{"compound": "amorphous In-Ga-Zn oxide (In:Ga:Zn = 5:1:3)", "system": "Zn atom (bonded to 4 O; to 5 O without the defect; 3.11 Å from the defect) at interstitial H (charge -1; as H on metal; nearest metals Zn at 1.7 Å, In at 1.8 Å, Zn at 2.6 Å, Zn at 3.1 Å and Ga at 3.2 Å)", "method": "r2SCAN", "remark": "such values missed their lab check; a learned potential made the glass; usually not the lowest form at this charge", "⁶⁷Zn NMR quadrupolar coupling parameter C_Q [MHz]": -18.1, "η (EFG)": 0.27}
{"compound": "reaction star-C4* → CCC* + C* on Si-terminated MnP-type RhSi(011) (axes b < a < c)", "system": "star-C4: three bare carbon atoms around a fourth", "method": "RPBE//rev-vdW-DF2", "activation energy from the adsorbed reactant [eV]": 0.94}
{"compound": "adsorbate-free Ru(0001)", "system": "Si atom (in Cl2Si; bonded to 2 Cl, and to 3 Ru of the surface) of reacted Si2Cl6 (split into ClSi (on Ru), 3 × Cl (on Ru) and Cl2Si (on Ru)), coverage = 0.99/nm2", "method": "PBEsol ΔSCF on r2SCAN+rVV10 geometries", "remark": "its lab check passed, but had no case like this; other products may be lower", "binding energy Eb of the silicon 2p3/2 level with respect to the Fermi energy after calibration to one experimental line [eV]": 100.65}
{"compound": "MnH(CO)2⁻(g) → MnH(CO)⁻(g) + CO(g)", "method": "ωB97M-V//ωB97X-D3(BJ)", "remark": "not checked against measurements; spin-contaminated", "energy of dissociation at 0 K [eV]": 1.09}
{"compound": "gaseous Si(CH2SiMe3)(NMe2)3", "method": "PBE0-D3(BJ)", "molecular dipole moment [D]": 0.47, "HOMO eigenvalue [eV]": -5.71, "computed E_gap (HOMO-LUMO) [eV]": 5.41, "zero-point energy (ZPE) [kJ/mol]": 1018.9, "standard molar entropy S°_m(298 K) [J/(mol K)]": 658, "ω of the strongest IR band (harmonic) [1/cm]": 1019}
{"compound": "amorphous In-Ga-Zn oxide (In:Ga:Zn = 4:2:3)", "system": "In atom (bonded to 6 O; 3.84 Å from the defect) at interstitial H (charge -1; as H on metal; nearest metals Zn at 1.6 Å, In at 2.1 Å, In at 2.9 Å, In at 3.0 Å and In at 3.1 Å)", "method": "LAK on r2SCAN geometries", "remark": "such values missed their lab check, which had only other elements; a learned potential made the glass; usually not the lowest form at this charge", "QCC C_Q for In-115 [MHz]": -178}
{"compound": "HF2⁻-induced splitting of Si(GeH3)(OH)2-GeH3 (SiGe model cluster) at its Si–Ge bond under aqueous conditions", "system": "no further explicit waters, etchant at 1 mol/L, associative path", "method": "PBE0-D3(BJ)/SMD//B3LYP-D4", "remark": "this method missed its lab check; with so few waters the separated reactants lie too high, so the etchant seems too reactive", "ΔG(separated reactants → reactant complex) at 25 °C [kJ/mol]": -3.9, "relative Gibbs energy of TS1 (Si-F formation, 25 °C, separated reactants taken as zero) [kJ/mol]": 41.2, "relative free energy ΔG of the adduct IM1 at 25 °C (separated reactants taken as zero) [kJ/mol]": 19.6, "Gibbs energy of the Si–Ge cleavage transition state (TS2) at 25 °C measured from the reactants at infinite separation [kJ/mol]": 25.1, "relative Gibbs energy ΔG of INT2 (bond cleaved, incoming group bound to the central atom, 25 °C, separated reactants as zero) [kJ/mol]": 13.7, "TS3 Gibbs energy vs. free reactants (2 H transfers, 25 °C) [kJ/mol]": 10.0}
{"compound": "gas-phase dissociative electron attachment e⁻ + GaMe2F → GaMe2⁻ + F", "method": "B2GP-PLYP-D3(BJ)//ωB97X-D3(BJ)", "remark": "not checked against measurements", "reaction threshold energy from thermochemistry at 0 K [eV]": 4.90}
{"compound": "low-density amorphous InGaZnO4 (5.53 g/cm³)", "system": "In atom (bonded to 5 O; 3.93 Å from the defect) at an O vacancy (charge +2; the missing O was bonded to 3 Ga and 1 Zn; nearest metals Ga at 2.1 Å, Zn at 2.3 Å, Ga at 2.4 Å, Ga at 2.4 Å and Ga at 3.1 Å)", "method": "r2SCAN", "remark": "such values missed their lab check, which had only other elements; a learned potential made the glass", "QCC C_Q for In-115 [MHz]": 79, "η (EFG)": 0.62}
{"compound": "gaseous SiMe(vinyl)", "system": "name: methyl(vinyl)silicon", "method": "PBE0-D3(BJ)//ωB97X-D3(BJ)", "remark": "not checked against measurements", "VIE [eV]": 8.00, "AIE [eV]": 7.52, "vertical EA [eV]": 0.67, "adiabatic electron affinity [eV]": 0.86, "anion VDE [eV]": 0.98}
{"compound": "gas-phase dissociation InH2(tBu) → InH2 + tBu", "method": "r2SCAN-D4//ωB97X-D3(BJ)", "remark": "not checked against measurements", "BDE(0 K) [eV]": 1.88}
{"compound": "NH3 on the W-ended clean WC(0001) slab", "system": "coverage 1.14 × 10¹⁴ cm⁻², molecular state", "method": "rev-vdW-DF2", "d_min(N_ads-W_surf) [angstrom]": 2.29}
{"compound": "gas-phase reaction HfCl4 + SiH(OSiH3)3 → Hf(Si(OSiH3)3)Cl3 + HCl", "system": "second reactant: a molecular model of a hydride; surface modeled: silica", "method": "collision-limit rate theory on r2SCAN-D4//ωB97X-D3(BJ)", "remark": "not checked against measurements; no saddle was found, and the real rate may be far lower; the new group bends back onto the metal, which a surface may not allow; one step's saddle wasn't found in DFT", "base-10 logarithm of an upper limit to the limiting high-pressure rate constant k∞ in cm³ molecule⁻¹ s⁻¹ at 100 °C": -41.4, "base-10 logarithm of an upper limit to the limiting high-pressure rate constant k∞ in cm³ molecule⁻¹ s⁻¹ at 200 °C": -34.8, "base-10 logarithm of an upper limit to the limiting high-pressure rate constant k∞ in cm³ molecule⁻¹ s⁻¹ at 300 °C": -30.5, "base-10 logarithm of an upper limit to the limiting high-pressure rate constant k∞ in cm³ molecule⁻¹ s⁻¹ at 400 °C": -27.5}
{"compound": "gaseous ScCl2(NHMe)⁻", "system": "doublet, anion of: dichloro(methylamido)scandium", "method": "ωB97X-D3(BJ)", "center-to-ligand Sc-Cl separation [angstrom]": 2.419, "r(Sc-N) [angstrom]": 2.041, "Cl-Sc-Cl bond angle [degrees]": 128, "θ(Cl–Sc–N) [degrees]": 116}
{"compound": "Cu", "space_group": "Fm-3m", "system": "rhenium on a copper site at a coherent twin boundary (CTB) on (111)", "method": "r2SCAN", "QTAIM charge of Re in the site adjacent to the fault plane [e]": 0.02, "distance between rhenium and its closest atom, for Re on the site nearest the fault plane [angstrom]": 2.555, "rhenium Bader net charge away from the fault (bulk-like site) [e]": 0.01, "distance between Re and its closest neighboring atom, far from the fault [angstrom]": 2.558, "ΔV_rel at a site remote from the fault plane [Å3]": 4.4}
{"compound": "amorphous InGaZnO_x (In/Ga/Zn molar ratio 1/2/1)", "system": "O atom (bonded to 1 In, 1 Ga and 1 Zn; 2.75 Å from the defect) at interstitial H (charge -1; as H on metal; nearest metals Zn at 1.6 Å, Ga at 1.8 Å, In at 3.1 Å, Ga at 3.2 Å and Ga at 3.2 Å)", "method": "LAK on r2SCAN geometries", "remark": "such values missed their lab check; a learned potential made the glass; usually not the lowest form at this charge", "¹⁷O quadrupolar coupling constant C_Q [MHz]": -4.05}
{"compound": "Si(111), with one H on each top Si atom", "system": "etch step (*Si)3Si(OH) + H2O(g) + H2O(g) → (*Si)2Si(OH)2 + *SiH + H2O(g) (H2O breaking the Si-Si back bond, with a second H2O as the proton's relay), 1.15 nm² cell", "method": "transition-state theory on HSE06-D3(BJ)//r2SCAN+rVV10", "remark": "r2SCAN+rVV10 missed its lab check on barriers", "base-10 logarithm of the first-order rate constant in s⁻¹ for reaction of the adsorbed reactant at 25 °C": -31.2, "base-10 logarithm of the first-order rate constant in s⁻¹ for reaction of the adsorbed reactant at 250 °C": -13.3, "base-10 logarithm of the first-order rate constant in s⁻¹ for reaction of the adsorbed reactant at 600 °C": -3.8}
{"compound": "clean tungsten (110) surface", "system": "reaction C2H3O2* + H2O → AcOH + OH* at a full inhibitor layer of acetic acid (bound by AcOH → C2H3O2* + ½ H2; 7.4 per nm²), 10 Pa gas pressure, 1.48 nm² cell", "method": "transition-state theory on r2SCAN+rVV10", "remark": "this method missed its lab check on layers' densities and losses; a higher saddle may lie on the way; an unconfirmed saddle; an upper limit; the loss may only thin the layer", "log10 of the net turnover frequency in s⁻¹ at 150 °C, neglecting competing reactions": -24.5, "log10 of the net turnover frequency in s⁻¹ at 250 °C, neglecting competing reactions": -19.8, "log10 of the net turnover frequency in s⁻¹ at 350 °C, neglecting competing reactions": -16.6, "log10 of the net turnover frequency in s⁻¹ at 450 °C, neglecting competing reactions": -14.3}
{"compound": "diamond-cubic Ge", "space_group": "Fd-3m", "system": "O on Ge's site, at the measured lattice, charge -2", "method": "r2SCAN", "mean Bader charge on 2 Ge atoms at 2.0 Å from the defect centre [e]": 0.60, "Ge Bader charge (one atom, 2.4 Å from the defect center) [e]": 0.11, "Ge Bader charge (one atom, 2.5 Å from the defect center) [e]": 0.08, "mean Bader charge on 2 Ge atoms at 3.6 Å from the defect centre [e]": -0.02, "mean Bader charge on 2 Ge atoms at 3.7 Å from the defect centre [e]": -0.03, "mean Bader charge on 3 Ge atoms at 3.8 Å from the defect centre [e]": -0.01}
{"compound": "F_O in amorphous In-Ga oxide (In:Ga = 1:5)", "system": "at an O site with original bond lengths of 1.84 and 1.87 Å (Ga–O) and 2.09 Å (In–O), EF at the CBM, relative to ½F2 and ½O2", "method": "DD-PBE0", "remark": "a learned potential made the glass; not checked against measurements; one site in one model; includes a lasting rearrangement of the glass", "formation energy in charge state +1 [eV]": 0.13}
{"compound": "Si2ON2", "space_group": "Cmc21", "system": "substitutional boron impurity at the nitrogen site (B(N))", "method": "HSE06", "minimum B–Si interatomic distance in charge state -1 [angstrom]": 1.84, "off-center displacement of B (charge state -1) [angstrom]": 0.38, "minimum B–Si interatomic distance in charge state -2 [angstrom]": 1.81, "off-center displacement of B (charge state -2) [angstrom]": 0.57}
{"compound": "β-Si3N4", "space_group": "P63/m", "system": "C migration by the interstitial mechanism, path: the lowest for long-range travel along one line, charge -2", "method": "HSE06", "remark": "not checked against measurements", "lowest principal value of the migration dipole tensor, P_saddle − ⟨P_ground⟩ with the ground state averaged over its orientations (positive when it dilates the lattice) [eV]": -16.9, "intermediate principal value of the saddle-point elastic dipole tensor relative to the orientation-averaged ground state (positive = expansive) [eV]": -2.1, "highest principal value of the activation elastic dipole tensor (saddle point minus orientation-averaged ground state, positive for expansion) [eV]": 10.5}
{"compound": "BBr3 adsorbed on α-cristobalite SiO2(101) with 4.9 single silanols per nm²", "system": "coverage 0.61 per nm², intact", "method": "rev-vdW-DF2//r2SCAN+rVV10", "remark": "the same calculation in r2SCAN+rVV10 missed its lab check", "adsorption energy (negative if bound) [eV]": -0.69}
{"compound": "rupture of the Si–N linkage of Si(NH2)F2–NH2 (a molecular model of silicon nitride) by HF and H3O⁺ acting together in water", "system": "3 more waters included explicitly, 1 mol dm⁻³ etchant with its components already associated, proceeds associatively", "method": "ωB97M-V/C-PCM//B3LYP-D4", "remark": "this method missed its lab check; ωB97M-V's Si-N barriers are far below those from measured etch rates", "free energy of activation ΔG_act (25 °C, max. rise from reactants or any prior minimum) [kJ/mol]": 84.7, "log10 of the pseudo-first-order Eyring rate constant per bond in s⁻¹ at 25 °C and 1 mol/L preassociated etchant": -2.0}
{"compound": "the transition state of the gas-phase reaction MoH2Cp2 + B(OH)(OSiH3)2 → MoH(OB(OSiH3)2)Cp2 + H2", "system": "singlet path; second reactant: a molecular model of boron's hydroxyl; surface modeled: silica", "method": "ωB97X-D3(BJ)", "abs(ν_imag) [1/cm]": 578, "length of the additional Mo-H bond between the two reactants [angstrom]": 2.37, "order of the additional molybdenum-hydrogen bond between the two reacting species from Mayer analysis": 0.20, "Hirshfeld charge of the first reactant fragment [e]": 0.61}
{"compound": "gas-phase dissociative electron attachment e⁻ + NEtMe2 → CH2NMe2⁻ + CH3", "system": "parent molecule: ethyldimethylamine", "method": "ωB97M-V//ωB97X-D3(BJ)", "remark": "not checked against measurements", "reaction threshold energy from thermochemistry at 0 K [eV]": 3.73}
{"compound": "polar orthorhombic (Pca21) HfO2", "system": "(001) film at +3% biaxial strain, uniform polarization reversal with the polar and spacer layers swapping roles", "method": "HSE06 on r2SCAN+rVV10 geometries", "computed energy band gap (at the transition state) [eV]": 6.80}
{"compound": "dissociative attachment process e + H2Se → H + SeH⁻ in the gas phase", "method": "B2GP-PLYP-D3(BJ)//ωB97X-D3(BJ)", "remark": "not checked against measurements", "reaction threshold energy from thermochemistry at 0 K [eV]": 1.14}
{"compound": "gas-phase dissociative ionization e⁻ + SiMe2(SH) → SiMe(SH)⁺ + CH3 + 2 e⁻", "method": "CCSD(T)//ωB97X-D3(BJ)", "remark": "not checked against measurements", "reaction threshold energy from thermochemistry at 0 K [eV]": 10.46}
{"compound": "O vacancy in a stack of orthorhombic Hf0.5Zr0.5O2 between W(001) electrodes with 6.0 more O per nm²", "system": "host: orthorhombic Hf0.5Zr0.5O2, site coordination: 1 Hf + 2 Zr, distance from electrode surface plane: 6.5 Å at interface 2, density: 7.5×10¹³ cm⁻²", "method": "r2SCAN", "remark": "one site in one model", "formal charge state of the defect at the electrode's EF [e]": 2, "electron transfer to the electrode from the defect (QTAIM/Bader), number of electrons": 0.80, "minimum Hf–Zr separation across the vacancy [angstrom]": 3.78}
{"compound": "gas-phase reaction Zr(OEt)4 + H2O → Zr(OH)(OEt)3 + EtOH", "method": "PBE0-D3(BJ)", "remark": "not checked against measurements", "enthalpy of reaction at 298 K [kJ/mol]": 12.7, "ΔS(298 K, 1 bar) for the reaction [J/(mol K)]": 50}
{"compound": "HBr adsorbed on Mo(110) precovered with 8.0 N per nm²", "system": "1.12 nm² cell", "method": "rev-vdW-DF2", "Bader charge on the adsorbate (net) [e]": 0.03, "adsorption-induced work function change [eV]": -0.07, "largest harmonic frequency of the adsorbed species [1/cm]": 2364}